Computed values

r2SCAN run on near-interface Si dangling bond (three N neighbours) with an extra F, Si3N4 on polar-face GaN, 1.0 Å into the amorphous Si3N4 from interface 2, the N face, (000-1), of GaN against Si3N4 (remark: one site in one model; the site was built around H, so may be tight; a lower structure may be missing; not checked against measurements) finished: passivation reaction energy relative to F2 molecules, with the Fermi level at GaN midgap (negative if exothermic) = -4.73 eV, reaction energy of passivation by HF with 1/2 H2 released (negative if exothermic), E_F at mid-gap of GaN = -1.92 eV